DFT results

* SrPb2SnTe3S in Pm, no. 6, +2% uniaxial strain parallel to [100]: HSE06 calculated smallest direct gap 1.300 eV, hole mass (harmonic mean over directions) 0.158 m_e, energy relative to the unstrained cell 1.323 meV/atom, uniaxial stress, positive in tension 0.630 GPa